Calculated properties

[r2SCAN meta-GGA] FeSbO2F2 in C2/c, 121Sb Mössbauer spectrum: δ(Sb) relative to InSb = -4.41 mm/s, Sb Mössbauer quadrupole coupling constant e²qQ = 15.77 mm/s, electric field gradient V_zz at Sb = -36.0 ×10²¹ V/m², quadrupole asymmetry parameter for antimony = 0.33
[r2SCAN+rVV10] SbNS2Cl8 in P2_1/c, 121Sb Mössbauer parameters: δ(Sb) relative to InSb = 4.71 mm/s, Sb Mössbauer quadrupole coupling constant e²qQ = 0.21 mm/s, electric field gradient V_zz at Sb = -0.48 ×10²¹ V/m², quadrupole asymmetry parameter for antimony = 0.77
[r2SCAN meta-GGA] Nb8Co2PdSb4 in I-42m, 121Sb Mössbauer spectrum: δ(Sb) relative to InSb = 2.23 mm/s, quadrupole asymmetry parameter for antimony = 0.78
[r2SCAN+rVV10] La4CBiSb in Cmcm, 121Sb Mössbauer parameters: δ(Sb) relative to InSb = 1.40 mm/s, Sb Mössbauer quadrupole coupling constant e²qQ = 2.49 mm/s, electric field gradient V_zz at Sb = -5.69 ×10²¹ V/m², quadrupole asymmetry parameter for antimony = 0.68
[r2SCAN+rVV10] SbTeSe in C2/m, 121Sb Mössbauer parameters: δ(Sb) relative to InSb = -4.72 mm/s, Sb Mössbauer quadrupole coupling constant e²qQ = 6.83 mm/s, electric field gradient V_zz at Sb = -15.6 ×10²¹ V/m², quadrupole asymmetry parameter for antimony = 0.16
[r2SCAN meta-GGA] InSbO4 in P2_1/c, 121Sb Mössbauer parameters: δ(Sb) relative to InSb = 8.25 mm/s, Sb Mössbauer quadrupole coupling constant e²qQ = 5.48 mm/s, electric field gradient V_zz at Sb = -12.5 ×10²¹ V/m², quadrupole asymmetry parameter for antimony = 0.26
[r2SCAN+rVV10] ordered Rb2.5Li0.5Sb in P6_3/mmc, 121Sb Mössbauer parameters: δ(Sb) relative to InSb = 0.86 mm/s, Sb Mössbauer quadrupole coupling constant e²qQ = 0.62 mm/s, electric field gradient V_zz at Sb = -1.40 ×10²¹ V/m², quadrupole asymmetry parameter for antimony = 0.00
[r2SCAN+rVV10] SbAsTe3 in Pnma, 121Sb Mössbauer parameters: δ(Sb) relative to InSb = -4.94 mm/s, Sb Mössbauer quadrupole coupling constant e²qQ = 6.89 mm/s, electric field gradient V_zz at Sb = -15.7 ×10²¹ V/m², quadrupole asymmetry parameter for antimony = 0.31